orthorhombic ordered Mg₀.₂₅Zn₀.₇₅O (Pmn2₁) by r2SCAN → Fröhlich coupling constant α_h 3.0, electron Fröhlich coupling constant 0.95